Computed values

Calculations on SnLa<sub>4</sub>SbTe<sub>2</sub> [P2/m, no. 10] with r²SCAN+rVV10 yield a density of states at the Fermi energy of 0.30 per eV per atom.